Calculated properties

Compound  Space group  System  Method  Remark  Result  lab value
CuAu-ordered GaAlAs₂  P4̄m2  -  GW (G₀W₀@PBE)  -  computed band gap 1.8 eV  -
GeHfN₂  R3̄m  -  r2SCAN+rVV10  -  bulk modulus 178 GPa  -
Ge₃C  C2/m  -  PBEsol  -  density 5.779 g/cm³; mean distance to the nearest neighbour 2.010 Å; lattice constant a 12.60 Å; lattice constant b 3.003 Å; lattice constant c 7.324 Å; β of the conventional cell 107.6 °  -
theta-TaN  P-6m2  +2.4% uniaxial strain along [0001]  PBE  -  mean transverse strain -0.385 %  -
PbSn₃S₄  R3̄m  -  MACE-MPA-0 (machine-learned potential)  -  lowest optical phonon at the zone centre (negative if imaginary) -32.71 cm⁻¹  -
cubic NaTaO₃  -  +3% [001] uniaxial strain, lateral dimensions fixed  GW (G₀W₀@PBE)  -  computed smallest direct gap 4.089 eV  unstrained NaTaO3 (orthorhombic, Pnma): band gap = 4.1 eV (direct)
NaLiSe₂  P6₃/mmc  keeping the NaLiS₂ lattice  HSEsol  -  computed band gap 1.3 eV  -
tetragonal PbTiO3  P4mm  +3.6% biaxial strain in the (100) plane  PET-MAD-S 1.6 (machine-learned potential)  -  energy relative to the unstrained cell 11.39 meV/atom; mean in-plane stress, positive in tension 3.618 GPa  -
ZrSiO₄  P6₃mc  under biaxial strain of +3% in the (0001) plane  PBE  -  computed smallest direct gap 4.791 eV  -
NiCu₂Al₅  Pmm2  -  PET-OMat-S (machine-learned potential)  -  lowest optical phonon at the zone centre (negative if imaginary) 69.19 cm⁻¹  -
Mo₂SSe₃  -  2D sheet, uniaxial strain of +2% parallel to the shortest primitive vector  RPBE  doubtful  electron affinity 3.9 eV  -
Ta₂Nb₄C₃  P3̄m1  [11̄00] axis strained uniaxially by +0.75%  LAK  doubtful  density of states within about 0.2 eV of the Fermi level 0.245 states/eV per atom  -